Calculations on a surface Co atom (bonded to 7 Si, and to S of the adsorbate; 0.5 Å below the adsorbate-free surface's top heavy atom) beside intact adsorbed thiophene on clean CoSi$_{2}$(111) surface with Si–Co–Si trilayer termination (coverage 0.91 per nm²) with RPBE ΔSCF on r²SCAN+rVV10 geometries (remark: its lab check passed, but had no case like this) yield a XPS chemical shift of Co 2p3/2 from the substrate component of -0.06 eV.

Calculations on a surface Co atom (bonded to 9 Co, and to Mo of the adsorbate; 0.1 Å below the adsorbate-free surface's top heavy atom) beside the adsorbed product of the step MoO2Cl* → MoO2* + Cl* (earlier: MoO2Cl2 dissociates at its bond to Cl) on clean Co(0001) (coverage 1.19 per nm²) with RPBE ΔSCF on r²SCAN+rVV10 geometries (remark: its lab check passed, but had no case like this; the product may have lower forms; about the mean of a spin-split line) yield a XPS chemical shift of Co 2p3/2 from the substrate component of 0.11 eV.